Mn₃B₄ (Immm) was studied in r2SCAN, where its log moment slope with log volume equals 1.10 and its hydrostatic bulk modulus equals 238 GPa. Ge₂VSe₄ (R3̄m) was studied in r²SCAN+rVV10, where its log moment slope with log volume equals 0.03 and its hydrostatic bulk modulus equals 37.4 GPa. Within r2SCAN, Ni₃Cu₄ (I4/mmm) is found to have a log moment slope with log volume of 1.11 and a hydrostatic bulk modulus of 186 GPa. Within r²SCAN+rVV10, Nb₃VS₈ (R3̄m) is found to have a log moment slope with log volume of 0.58 and a hydrostatic bulk modulus of 35.3 GPa.